Computed values

Within r2SCAN+rVV10, adsorbed ZrCl₄ on Si(111):Cl with every surface Si site bearing one Cl (coverage 0.87 per nm², intact) is found to have a shortest nonbonded distance from adsorbate Zr to surface Cl of 4.36 Å and a largest change in Zr-Cl bond length on adsorption of -0.003 Å.